Computed values

| crystal | case | functional | remark | transition level above valence band of amorphous InGaZnO4 (+1/0) [eV] | transition level above valence band of amorphous InGaZnO4 (0/-1) [eV] |
|---|---|---|---|---|---|
| oxygen vacancy with incorporated nitrogen near the interface between amorphous SiO2 and the amorphous InGaZnO4 beneath it | 3.1 Å into the amorphous InGaZnO4 from interface 2 | HSE06 | one site in one model; a metastable level; the glass itself may hold the carrier; this method missed its lab check | 1.74 | 1.86 |